| formula | theory | binding energy per unit area [meV/Å^2] | interlayer distance d [Å] | interfacial dipole [eV] |
|---|---|---|---|---|
| In2Se3-oct/TeO₂ heterobilayer | r2SCAN+rVV10 | 13.48 | 3.155 | 0.064 |